crystal  space group  system  functional  result
cubic GaSc₃N  Pm3̄m  Nᵢ center  DFT-r2SCAN  binding energy of one added N atom 1.60 eV; volume that one added N atom takes up 4.3 Å³; change of the cell's net moment with one N atom added 0.00 μB
tetragonal Ca₂Ge₇O₁₆  P4̄b2  -  DFT-r2SCAN  bulk modulus 124 GPa
Zn16SnSi16Sb31  C2  (110) surface  DFT-r2SCAN  surface energy 0.65 J/m2
hexagonal NiLa₂Sb₂  P6₃/mmc  -  r2SCAN+rVV10  shear modulus 35 GPa; Young's modulus 91 GPa
CuAg  P4/nmm  interstitial P  DFT-r2SCAN  binding energy of one added P atom -1.02 eV; volume that one added P atom takes up 22.5 Å³; change of the cell's net moment with one P atom added 0.00 μB
spinel Al₂CdSe₄  -  -  HSE06 with spin-orbit coupling where it matters, averaged at 300 K, over all directions  mean hole mass in HSE06 0.95 mₑ
hexagonal Pb₃Zr₅Te  P6₃/mcm  (101̄0) slab  DFT-r2SCAN  surface energy 1.15 J/m2
tetragonal Ni₂SrAs₂  I4/mmm  (105) slab, no spin  r2SCAN+rVV10  surface energy 0.90 J/m2
orthorhombic PtIr₂Mo₂B₅  Amm2  (010) slab, sites: 2  RPA, on RPBE's structures  adsorption energy of CO in the RPA -2.20 eV
CoMo3Sb4O4F36  P1  -  DFT-HSE06  calculated band gap 2.94 eV
orthorhombic IrTiZr  Imma  (211) slab  DFT-r2SCAN  work function 4.00 eV
ScPt2Pb  Fm-3m  -  DFT-r2SCAN  formation energy -0.71 eV/atom
orthorhombic Pd₁₃Fe₃  Amm2  -  DFT-r2SCAN  net magnetic moment 0.90 μB/atom
La4PdIn12  Im-3m  -  DFT-r2SCAN  density 7.67 g/cm³; energy above competing phases -10 meV/atom; cohesive energy 3.50 eV/atom; states at Fermi level 0.25 per eV per atom
hexagonal Zr₄AlN₃  P6₃/mmc  -  DFT-r2SCAN  formation energy -1.58 eV/atom
monoclinic In₂ZnGeN₄  Pc  -  DFT-HSE06  calculated least direct gap 1.66 eV; calculated band gap with spin-orbit coupling 1.66 eV
pyrochlore V₂Lu₂O₇  Fd3̄m  bands: r2scan, kelvin: 600  r2SCAN+DMFT on the frontier bands at 600 K, paramagnetic  paramagnet's gap by DMFT on the frontier bands 2.0 eV; paramagnet's lasting local moment along one axis by DMFT on the frontier bands 1 μB
cubic Ga₅La₃O₁₂  Ia3̄d  -  HSE06 (on a learned potential's structures, which DFT didn't relax again where its forces were small, with any size correction from that potential's own relaxations, and in HSE06's lattice)  migration barrier for interstitial Cu along the easiest path, by HSE06 0.36 eV
K2Mo2O7  P-1  -  DFT-r2SCAN  shear modulus 16 GPa; Young's modulus 41 GPa
orthorhombic MnRb₂Te₂  Ibam  (010) slab  DFT-r2SCAN  surface energy 0.14 J/m2
cubic PdVTi₂  Fm3̄m  (331) slab  DFT-r2SCAN  work function 3.91 eV
NaCl-type MgSe  -  P_Se center  the study of a defect (r2SCAN, against HSE06's band edges, with one trapped carrier's self-interaction removed)  defect's formation energy in mid-gap, under the growth that favours it 0.73 eV
Mn24ZrSi7O32F16  Cm  -  r2SCAN+U  formation energy -2.67 eV/atom
wurtzite GaN  P6₃mc  (112̄0) slab  r2SCAN+rVV10  surface energy 2.19 J/m2